transition-state theory on r2SCAN+rVV10 gives the reaction HfCp2Me2 → Hf(C5H5)2Me* + Me* (HfCp2Me2 = bis(cyclopentadienyl)dimethylhafnium) on OH-terminated amorphous HfO₂ (6.7 OH nm⁻²) (1.19 nm² cell, gas at 10 Pa) (remark: this method missed its lab check on sticking probabilities; a lower path may exist; one patch of a glass that a learned potential made; with estimated vibrations) a log10 of the pre-exponential factor for the reaction from the adsorbed state in s⁻¹ at 250 °C of 11.3 and a log10 of the forward rate constant from the adsorbed state (s⁻¹) at 250 °C of -0.9.
HSE06 on r2SCAN geometries predicts that an In atom (neighbours O at 2.05, 2.30, 2.33 and 2.35 Å; nearest metal In at 3.22 Å; 2.09 Å from the defect) with the most spin in its sphere at an O vacancy (charge +1; the missing O was bonded to 3 In; nearest metals In at 2.1 Å, In at 2.3 Å, In at 2.4 Å, Ga at 3.6 Å and Zn at 3.7 Å) in low-density a-InGaZnO₄ (ρ = 5.53 g/cm³) (remark: not checked against measurements; a learned potential made the glass; this method's Ga and In couplings were 30 to 70% too small in two measured radicals; the isotropic part lacks core polarization; this form is never the stable one in HSE06) has a ¹¹⁵In Fermi contact hyperfine coupling of 5470 MHz, a ¹¹⁵In HFCC (smallest-magnitude principal component) of 5405 MHz, a middle eigenvalue of the In-115 hyperfine matrix (ordered by magnitude) of 5410 MHz and a principal value of A(¹¹⁵In) with the largest magnitude of 5595 MHz.
RPA@PBEsol//r2SCAN+rVV10 predicts that AlMe2Cl adsorbed on fluorinated anatase TiO2(101), with 5.2 terminal F and 5.2 bridging F per nm² (coverage 0.86 per nm², intact) (remark: not checked against measurements; counts from the monomer, though the vapour can be largely dimers; a bond of the surface opens) has an E_ad (negative values indicate attraction to the surface) of -0.70 eV.
HSE06 gives a Si dangling bond (backed by three O) near the interface of SiO2 on Si(001) (model 2) (2.6 Å into the amorphous SiO2 from interface 1, total charge 0, reaction: among the atoms of Si• + HCl, a step that breaks H-Cl and Si-H and forms Si-H and Si-Cl) (remark: one path at one site in one model; a more direct path may be much lower; the dangling bond's spin starts on another atom; not checked against measurements) a saddle-point energy relative to the neutral dangling bond and HCl at infinite separation of 0.89 eV.
rev-vdW-DF2 gives the dissociation of adsorbed CH₃CH₂CH₃ into adsorbed CH₃CHCH₃ and H on the Ni/Si-terminated NiSi(111) surface (remark: this method missed its lab check) an E_TS − E_IS, with the adsorbed reactant as initial state of 1.11 eV and a saddle-point energy with respect to the gaseous reactant of 0.77 eV.
transition-state theory on rev-vdW-DF2//r2SCAN+rVV10 gives the reaction OH* + EtOH → OEt* + H2O (EtOH = ethanol) on OH-terminated amorphous SiO₂ (4.1 OH nm⁻²) (1.45 nm² cell, gas at 10 Pa) (remark: this method missed its lab check on sticking probabilities; a higher saddle may lie on the way; one patch of a glass that a learned potential made; the saddle covers only part of the step; the slab has a lower form) an E_a(from adsorbed state, 250 °C) in the Arrhenius rate law of 1.18 eV, a log10 of the forward rate constant from the adsorbed state (s⁻¹) at 250 °C of 0.1, a log10(k_rev/s⁻¹) at 250 °C of 6.0 and a log10 of the reactive uptake coefficient at 250 °C of -8.5.
r2SCAN+rVV10 predicts that (111)-oriented bixbyite-phase In₂O₃ with HBr adsorbed on its previously bare surface at an areal density of 0.6 nm⁻² (1.78 nm² cell) (remark: from a provisional projection) has an avg. ICOHP (O–In back bonds, intact), before modification, surface O binding 1 added H of -4.13 eV and an average O-In back-bond ICOHP after surface modification (unbroken bonds, surface O with 1 added H) of -2.62 eV.
ωB97X-D3(BJ) predicts that the gas-phase reaction of AlF₃ with HN(CH₃)₂ to form Al(N(CH₃)₂)F₂ by proton transfer and HF elimination has an Al–N internuclear separation for the new bond in the first-listed product of 1.75 Å, a MBO of the newly formed Al–N bond in product 1 of 1.23, an Al Hirshfeld charge (first product) of 0.73 e, a H-F distance (new bond, second product) of 0.93 Å and a MBO(H–F) for the new bond in the second product of 0.97.
ωB97M-V//ωB97X-D3(BJ) gives the gas-phase dissociative electron attachment e⁻ + MoOCl(NEtMe) → MoOCl + NEtMe⁻ (remark: not checked against measurements; a ground state's spin is unsure) a reaction threshold energy from thermochemistry at 0 K of 2.76 eV.
r2SCAN+rVV10 predicts that 1-octanethiol adsorbed on bare TiN(100) (1.78 nm² cell) has a closest approach of the molecule's S to any surface Ti atom of 2.69 Å and a Bader charge of the adsorbate of -0.07 e.
r2SCAN predicts that an O atom (bonded to 1 In, 1 Ga and 1 Zn; 2.83 Å from the defect) at an O vacancy holding one H (charge +1; as H on metal; the missing O was bonded to 1 In, 1 Ga and 2 Zn; nearest metals Ga at 1.8 Å, Zn at 2.0 Å, In at 2.1 Å, Zn at 2.7 Å and Zn at 3.0 Å) in a-InGaZnO (In:Ga:Zn = 5:1:6) (remark: not checked against measurements; a learned potential made the glass; without the cell's charged background, about 0.2 eV higher per unit of positive charge; with the core hole its sign may differ) has an O 1s binding energy shift in the initial-state approximation, relative to the O mean in the pristine film of -0.04 eV and an initial-state ΔBE(O 1s) vs. the same atom without the defect of 0.16 eV.
ωB97M-V//ωB97X-D3(BJ) gives the gas-phase dissociative electron attachment e⁻ + SiF2(NiPr2) → SiF2⁻ + NiPr2 (remark: not checked against measurements) a reaction threshold energy from thermochemistry at 0 K of 1.62 eV.